Calculated properties

Crystal; Space group; Functional; Result
elpasolite cesium silver antimony chloride; -; the study of doping limits (r2SCAN+rVV10, against HSE06's band edges); "n-type doping limit (E_CBM − EF) 1.61 eV; EF − EV at the p-type doping limit -0.59 eV"
Ga2Si2O7; P2_1/c; G0W0 with spin-orbit coupling; theoretical bandgap energy 7.1 eV
Ti2CoNi5; Cmcm; r²SCAN; theoretical bandgap energy 0.0 eV
Mg24Ni7MnO32; Pm-3m; r2SCAN+U; theoretical bandgap energy 2.5 eV